* low-cristobalite SiO2(101) carrying 4.9 single (Q³) SiOH groups per 100 Å², reaction O-W(NtBu)2(NMe2)* + N2H4 → O-W(NtBu)2(NHNH2)* + HNMe2 (co-reactant's ligand exchange; following O-H* + W(NtBu)2(NMe2)2 → O-W(NtBu)2(NMe2)* + HNMe2; the grafted W is bonded to one O of the surface), simulation cell of area 1.63 nm²: rev-vdW-DF2//r²SCAN+rVV10 (remark: not checked against measurements) initial-state adsorption energy ΔE_ads (negative if energetically favourable) -0.77 eV, reaction energy with reactants and products at infinite separation 0.14 eV, net energy change from isolated reactants to isolated products at the most favorable site examined -0.14 eV, relative energy of the adsorbed product state before desorption (separated reactants = 0) -0.49 eV, energy change on desorption of the product molecule (adsorbed → gas) 0.62 eV
* monoclinic hafnium(IV) oxide (P2_1/c), Mg interstitial defect, 1E20 defects/cc, defect charge +2, free-carrier scattering off: HSE06 (partly with r²SCAN force constants) + T-matrix and Boltzmann transport (remark: the same calculation in r2SCAN missed its lab check on dopants that give free carriers; the defect's scattering is probably a little low; the host's anharmonic force constants fit less well than usual) mean defect-induced phonon scattering rate at 1.5 THz 3.1 ns⁻¹, mean defect-induced phonon scattering rate at 2 THz 12 ns⁻¹, mean defect-induced phonon scattering rate at 3 THz 68 ns⁻¹, mean defect-induced phonon scattering rate at 4 THz 82 ns⁻¹, mean defect-induced phonon scattering rate at 6 THz 120 ns⁻¹, mean defect-induced phonon scattering rate at 8 THz 110 ns⁻¹